Within PET-MAD-S 1.6+D3(BJ) (machine-learned potential), Sb6S2Te7 (C2/m) is found to have a G_VRH of 16.57 GPa, an isotropic Young's modulus in the Voigt–Reuss–Hill (VRH) scheme of 41.37 GPa, a Poisson's ratio (Voigt–Reuss–Hill average) of 0.248, a longitudinal acoustic velocity (polycrystalline average) of 2.867 km/s, a shear sound speed (polycrystalline) of 1.659 km/s and a Debye temperature Θ_D from the average sound velocity of 174.5 K. Within HSE06, a neutral P-on-Ga antisite (site 4 of 5) in Ga5AlPSb5 (P1) (24-atom cell) is found to have a calculated highest occupied to lowest unoccupied eigenvalue gap of 0.000 eV.